Calculated properties

r²SCAN run on orthorhombic LaCu [Pnma, orthorhombic] finished: bulk modulus = 53 GPa